- chlorinated (0001) surface of α-Al2O3 carrying 5.1 terminal (singly bonded) Cl and 5.1 bridging OH per nm², N atom (in C6H18N3Zr; bonded to 2 C and Zr; one of 2 alike) of the adsorbed product of the step O-H* + Zr(NMe2)4 → O-Zr(NMe2)3* + HNMe2, adsorption density 0.73 nm⁻²: r²SCAN ΔSCF on r²SCAN+rVV10 geometries (remark: not checked against measurements; the product may have lower forms) N 1s XPS chemical shift referenced to nitrogen bonded to 2 C and Zr in gaseous tetrakis(dimethylamido)zirconium(IV) 2.07 eV, initial-state term of the N 1s BE shift against N bonded to 2 C and Zr in tetrakis(dimethylamido)zirconium(IV) vapour 3.01 eV, final-state component of the N 1s XPS shift relative to N with 2 C and Zr neighbors in gaseous tetrakis(dimethylamido)zirconium -0.94 eV
- amorphous In-Ga-Zn-O (In:Ga:Zn = 5:1:6), Zn atom (bonded to 5 O; 2.75 Å from the defect) at an O vacancy with one H 2.4 Å away (charge -1; as H on metal; the missing O was bonded to 1 In and 2 Zn; the metals nearest to the vacant site are Zn at 1.5 Å, Zn at 1.6 Å, In at 2.4 Å, Zn at 2.8 Å and Zn at 2.9 Å): LAK on r²SCAN geometries (remark: such values missed their lab check; a learned potential made the glass; it may ionize in a larger cell; metals trap two of the electrons, and in HSE06 such forms are almost never as stable as charge +1) C_Q (e²qQ/h) of ⁶⁷Zn 21.7 MHz
- amorphous In-Zn mixed oxide with a molar In-to-Zn ratio of 1:2, O atom (neighbours Zn at 2.05 Å (which has 5 O), In at 2.18 Å (5 O), In at 2.25 Å (6 O), In at 2.31 Å (5 O); 3.13 Å from the defect) at an O vacancy with one H 2.0 Å away (charge 0; as H on metal; the missing O was bonded to 2 In and 2 Zn; the metals nearest to the vacant site are Zn at 1.9 Å, In at 2.0 Å, In at 2.2 Å, Zn at 3.0 Å and Zn at 3.3 Å): LAK on r²SCAN geometries (remark: not checked against measurements; a learned potential made the glass; it may ionize in a larger cell; this form is never the stable one in HSE06) ¹⁷O isotropic hyperfine coupling constant -38.5 MHz, smallest-magnitude principal value of the ¹⁷O hyperfine tensor -30.7 MHz, ¹⁷O hyperfine coupling Ayy (intermediate-magnitude principal value) -30.8 MHz, principal ¹⁷O HFCC (largest in magnitude) -53.9 MHz
- gas-phase reaction of Rh(CH2CHCH2)(CO) with GeH4 giving the oxidative-addition product RhH(CH2CHCH2)(GeH3)(CO): collision theory for hard spheres 5 Å across (remark: not checked against measurements; no saddle was found, and the real rate may be far lower; may be far slower at low pressure) upper-bound log₁₀[k∞(100 °C)/(cm³ molec⁻¹ s⁻¹)] -9.5, upper-bound log₁₀[k∞(200 °C)/(cm³ molec⁻¹ s⁻¹)] -9.5, upper-bound log₁₀[k∞(300 °C)/(cm³ molec⁻¹ s⁻¹)] -9.4, upper-bound log₁₀[k∞(400 °C)/(cm³ molec⁻¹ s⁻¹)] -9.4
- m-HfO2, S(O)-H(i) associate, at the O site with 3 Hf neighbors (average distance 2.08 Å), spin moment 1 μB in the 0 charge state and 0 μB in the -1 charge state: HISS (remark: one charge is never the lowest (negative U); the host also self-traps holes; from an extrapolated curve; such barriers missed their lab check, and real ones can be far lower) classical hole capture barrier at charge -1 from the configuration coordinate diagram 0.64 eV
- hydroxylated monoclinic ZrO2(001), with 7.5 bridging OH per nm², surface O atom (bonded to 2 Zr, and to Al of the adsorbate; 0.2 Å below the adsorbate-free surface's top heavy atom) beside the adsorbed product of the step O-H* + AlMe2Cl → O-AlMeCl* + CH4, coverage 0.93 per nm²: PBEsol ΔSCF on r²SCAN+rVV10 geometries (remark: its lab check passed, but had no case like this; the product may have lower forms) O 1s core ionization energy (relative to the vacuum level of the surface with no adsorbate, calibrated using one experimental peak) 535.55 eV, O 1s CLS relative to the substrate component 0.42 eV
- oxygen vacancy in amorphous indium–tin oxide (In:Sn atomic ratio 5:1), averaged over sites: DD-PBE0 (remark: a learned potential made the glass; leaves out levels buried in the valence band, so may be too shallow; some of its traps are shallow in r2SCAN, and may ionise in a larger cell) occupied KS defect level relative to the CBM, charge state 0 -1.23 eV
- CH2CHCH2 adsorbed on Si-terminated PtSi(011) (axes b < a < c) precovered with 15.8 Si per nm², supercell area of 1.58 nm²: r²SCAN+rVV10//rev-vdW-DF2 (remark: the same calculation in rev-vdW-DF2 missed its lab check on clean surfaces; the surface itself rearranges; the search may have missed a lower arrangement of the layer) formation energy w.r.t. CH4(g) + H2(g) 1.99 eV, change in adsorption energy relative to the clean surface (positive = weaker binding) 0.24 eV
- α-quartz SiO2 in #154, Sn(Si)-Cu(i) associate, charge 0, spin 1/2, about C1 symmetry, nucleus: Cu with 3 O at 1.97 to 2.05 Å, part of the defect, 3.0 Å from the atom with the most spin: PBEsol on HSE06 geometries (remark: this charge is never the stable one) spin-up minus spin-down electron count in the atom's Voronoi cell 0.036 electrons
- bare Pt(111), surface Pt atom (bonded to 9 Pt, and to C of the adsorbate; 0.2 Å above the adsorbate-free surface's top heavy atom; one of 3 alike) beside intact adsorbed Mo(CO)6, coverage 0.94 per nm²: r²SCAN on r²SCAN+rVV10 geometries (remark: at best metastable, as a reacted form is lower) ground-state Bader charge of Pt -0.03 e, Bader charge on core-ionised Pt, counting the hole's positive charge 0.03 e
- single Cl atom inserted into amorphous Ta50Si20N30, in one cell, at the most stable site, with nearby atoms Ta 2.48, Ta 2.48, Ta 2.55, N 2.75, N 2.78, N 2.81, Ta 2.89, Ta 3.04 Å away: r2SCAN meta-GGA (remark: a most stable site has a host atom moved to another place, and a lower one may have been missed; a learned potential made the glass) lowest of the three Cl vibrational frequencies with host atoms fixed 213 cm⁻¹, frozen-host Cl vibrational frequency ν2 (second of three in ascending order) 261 cm⁻¹, chlorine vibrational wavenumber in the fixed host (highest of three modes) 346 cm⁻¹
- B4 ZnO, F(O)-N(O) associate, charge +1, Cs symmetry, local vibrational mode: the only one: r2SCAN meta-GGA (remark: its lab check passed, but had no case like this) ν_harm(¹⁵N) − ν_harm(¹⁴N) for isotopic substitution of the defect N -18.4 cm⁻¹
- vacuum-separated HfO2 (111) slab containing 6 cation layers and constructed from the monoclinic structure (space group P21/c), clean, 1 Ti-for-Hf substitution per surface cell of 49 Å², dopants in the outermost cation layer: one-shot HSE06 on r²SCAN+rVV10 orbitals and geometries (remark: not checked against measurements; the k-mesh can miss a band edge) ionization potential (IP) at the face nearest the dopants 8.19 eV, ionization energy at the surface far from the dopants 7.93 eV, EEA at the dopant-side face 2.83 eV, electron affinity Eea of the film face away from the dopants 2.58 eV, calculated bandgap energy (counting any surface states) 5.35 eV
- Si-I, Ge(Si)-Te(Si) associate, net spin moment: 0 μB for charge +2, 1 μB for charge +1: HSE06 hybrid DFT mass-weighted atomic displacement between the relaxed +2 and +1 charge states 0.45 amu^½ Å, maximum ionic displacement between the +2 and +1 charge states 0.03 angstrom
- Ta_4 cluster on monolayer WS2, most stable cluster geometry obtained, surface reaction not included: DFT (PBEsol) (remark: the same calculation in r2SCAN+rVV10 missed its lab check; the intact adatom is only metastable; rests on an intact structure that is metastable against reacting with the surface) energy per atom to break the cluster up completely into isolated adatoms on the surface 3.06 eV, dissociation energy for loss of one atom as an isolated adatom 4.23 eV
- strontium and tantalum co-doped tetragonal-phase HfO2 (P42/nmc), at 6.25% and 12.5% of cation sites, respectively, zero pressure, one Hf26Ta4Sr2O64 SQS: r²SCAN+rVV10 (remark: the tetragonal cell is distorted, and is tetragonal only on average) calculated density 10.204 g/cm³, effective phonon frequency of the polar modes 267 cm⁻¹